Computed values

YCo2Zn (R3m) / r2SCAN (remark: doubtful: it includes the strain energy of another functional's geometry) / heat of formation: -0.2 eV/atom
tetragonal Cu3InSe4 (I-42m), (100) surface, film 11.2 angstroms in thickness / r²SCAN+D4 / near-Fermi-level density of states (DOS, window half-width ≈ 0.2 eV): 0.568 states/eV per atom
NbSe2 (Cm), As substituting for Se (site 2 of 2), 1 in 24 / BEEF-vdW (remark: doubtful: it includes the strain energy of another functional's geometry) / substitution energy E_sub: 1.4 eV
trigonal NbWSi2C4 (P3m1), V_W (q = 0), 32-atom supercell / r2SCAN / avg. 1NN radial relaxation around the defect (+ outward, − inward): 0.111 Å / greatest distance moved by any host atom: 0.146 Å